{"formula": "rhombohedral InAl3As2Sb2", "sg": "No. 160", "case": "P = 1.5 GPa", "xc": "HSE06", "calculated band gap [eV]": 1.19}
{"formula": "Li2CuSn", "sg": "F-43m", "xc": "GGA-PBEsol", "remark": "without LO-TO splitting", "highest zone-center phonon [cm⁻¹]": 394}